Simulation summary

ordered Sn₂Si₀.₅Ge₀.₅N₄ in Pm by PET-OMAD-S (machine-learned potential) → average volume per atom 15 Å³ per atom
B2 ScPt in Pm-3m by DFT-PBEsol (remark: without LO-TO splitting) → highest Γ-point phonon frequency 169 cm-1
O₅TaV in Pm, external pressure of 6 GPa by GW (G0W0 from PBE) → calculated E_g^dir 2.691 eV
HfS₆SnZr in P3m1 by LAK (remark: doubtful: it includes the strain energy of another functional's geometry) → formation enthalpy -1.4 eV per atom
WMoS2Te2, sheet by vdW-DF-cx (remark: doubtful) → EA 3.3 eV
IrLa₂Sn₄ in Amm2, (010) biaxial strain, ε = +1% by DFT-PBEsol → calculated band-gap energy 0.0 eV
H₄Li₂Pd in I4/mmm by DFT-PBE (remark: without LO-TO splitting) → highest Γ-point phonon frequency 1871 cm-1
ordered Mg₀.₃₇₅Cd₀.₁₂₅Zn₀.₅S in Pm by DFT-PBE → average volume per atom 22 Å³ per atom